## AuAg2Sb (P3m1)
DFT-PBE results
electronic density of states near the Fermi level (within about 0.2 eV): 0.366 states/eV per atom
intraband plasma frequency ωp (isotropic average): 7.890 eV
ħω_p,ab: 8.281 eV
unscreened plasma frequency along c: 7.045 eV
ab-plane ρ × λ: 8.952 10⁻¹⁶ Ω m²

## Lu6ZnSnC2 (P4/mmm)
revPBE results
electronic density of states near the Fermi level (within about 0.2 eV): 0.360 states/eV per atom

## ZrTiSi2 (P2/m)
DFT-PBE results
electronic density of states near the Fermi level (within about 0.2 eV): 0.491 states/eV per atom
average electron speed at the Fermi level: 4.127 10⁵ m/s

## TaW4Ti3 (Cmmm)
revTPSS results
electronic density of states near the Fermi level (within about 0.2 eV): 1.127 states/eV per atom

## Heusler MnRh2Ge (Fm-3m)
LAK results
electronic density of states near the Fermi level (within about 0.2 eV): 0.251 states/eV per atom
average electron speed at the Fermi level: 6.522 10⁵ m/s
spin polarization around the Fermi energy: 86.87 %
highest spin magnetic moment among all atomic sites: 3.895 μB

## TiWN (P31m), (0001) biaxial strain, ε∥ = +2.4%, ε⊥ = 0
DFT (LDA) results
electronic density of states near the Fermi level (within about 0.2 eV): 0.466 states/eV per atom

## Zr2Ge2SeS (P4mm)
DFT (LDA) results
remark: doubtful
electronic density of states near the Fermi level (within about 0.2 eV): 0.154 states/eV per atom

## RuPd2NiSi4 (Pm), uniaxially strained by -1.2% along [100]
DFT-PBEsol results
electronic density of states near the Fermi level (within about 0.2 eV): 0.286 states/eV per atom
strain-induced change in total energy: 1.113 meV per atom
uniaxial tensile stress (negative in compression): -1.979 GPa

## La2Sb (I4/mmm)
DFT-PBE results
electronic density of states near the Fermi level (within about 0.2 eV): 1.310 states/eV per atom

## hcp Ta
MS2 results
electronic density of states near the Fermi level (within about 0.2 eV): 1.238 states/eV per atom
E − E_bcc: 295.9 meV per atom

## Co2AlGa (Fm-3m)
DFT-r2SCAN results
electronic density of states near the Fermi level (within about 0.2 eV): 0.489 states/eV per atom
average electron speed at the Fermi level: 2.855 10⁵ m/s
shear modulus (VRH average): 108.8 GPa
aggregate Young's modulus Y (VRH): 276.5 GPa
C11: 293.4 GPa
C12: 155.8 GPa

## MgPdF4 (Cmmm), (010) biaxial strain, ε∥ = +2%, ε⊥ = 0
DFT-PBE results
electronic density of states near the Fermi level (within about 0.2 eV): 0.905 states/eV per atom
strain-induced change in total energy: 6.338 meV per atom
average in-plane stress (σxx + σyy)/2 (tensile > 0): 4.304 GPa

## PtNiSi (Pm)
DFT-r2SCAN results
electronic density of states near the Fermi level (within about 0.2 eV): 0.216 states/eV per atom

## TiPtSe4 (P2/m)
DFT-PBE results
remark: doubtful
electronic density of states near the Fermi level (within about 0.2 eV): 0.253 states/eV per atom

## CaPd2As2 (I4/mmm)
DFT-PBEsol results
electronic density of states near the Fermi level (within about 0.2 eV): 0.384 states/eV per atom

## ZnCu2SnO4 (P4mm), under 4.5 GPa
rev-vdW-DF2 results
electronic density of states near the Fermi level (within about 0.2 eV): 0.321 states/eV per atom